GGA-PBEsol run on GeO₈Sn₃ (Pmm2, orthorhombic) finished: calculated E_gap = 0.48 eV
GGA-PBE run on CdSnAs2 (R3m) finished: calculated E_gap = 0.00 eV; vs measured: CdSnAs2 (chalcopyrite, I-42d): band gap = 0.26 eV